Computed values

hybrid DFT (HSE06) gives the (001) surface of Cu8Sn (I4/mmm) (5.6 Å film) (remark: doubtful: it includes the strain energy of another functional's geometry) a surface energy γ of 1.25 J/m2. DFT-PBEsol gives a (010) film of Ag2Cu2TeO6 (about 9 Å thick (on the ordered crystal's own axes), with Co for the outermost Cu) an electron affinity (EA) of 4.64 eV.